Within DFT-r2SCAN, BaO2Pb in P4/mmm (in the BaCaO2 lattice) is found to have a GH of 44.48 GPa, an E_Hill of 118.8 GPa, a c11 of 173.2 GPa, a c12 of 117.7 GPa and a c13 of 68.60 GPa.
Within DFT-PBEsol, Ga4InPSb4 in I-4 is found to have a GH of 31.44 GPa, an E_Hill of 79.10 GPa, a c11 of 89.97 GPa, a c12 of 33.33 GPa and a c13 of 39.55 GPa.
Within PET-MAD-S 1.6 (machine-learned potential), Mg4Te5Zn in R-3m is found to have a GH of 22.62 GPa, an E_Hill of 58.51 GPa, a c11 of 76.42 GPa, a c12 of 37.59 GPa, a c13 of 27.41 GPa and a c33 of 87.57 GPa.
Within MACE-MPA-0 (machine-learned potential), CrH6La in R-3m (remark: not the ground state) is found to have a GH of 26.96 GPa, an E_Hill of 69.51 GPa, a c11 of 142.7 GPa, a c12 of 42.46 GPa, a c13 of 32.06 GPa and a c33 of 54.67 GPa.
Mg4Bi2O in I4/mmm was studied in MACE-MPA-0 (machine-learned potential), where its GH equals 27.14 GPa, its E_Hill equals 66.96 GPa, its c11 equals 76.78 GPa, its c12 equals 21.49 GPa, its c13 equals 24.57 GPa and its c33 equals 82.68 GPa.
Cd3Hg4Se2Te5 in R3m was studied in SevenNet-0 (machine-learned potential), where its GH equals 9.29 GPa, its E_Hill equals 25.61 GPa, its c11 equals 49.35 GPa, its c12 equals 28.62 GPa, its c13 equals 26.74 GPa and its c33 equals 55.15 GPa.
Within PET-MAD-S 1.6 (machine-learned potential), AgAuV6 in Pm-3 is found to have a GH of 51.03 GPa, an E_Hill of 139.3 GPa, a c11 of 295.3 GPa, a c12 of 111.1 GPa, a c44 of 33.61 GPa and an isotropic Poisson ratio (VRH) of 0.365.
Within SevenNet-l3i5+D3(BJ) (machine-learned potential), BiI6MgNa in P312 is found to have a GH of 7.29 GPa, an E_Hill of 19.51 GPa, a c11 of 32.75 GPa, a c12 of 18.12 GPa, a c13 of 13.69 GPa and a c33 of 26.61 GPa.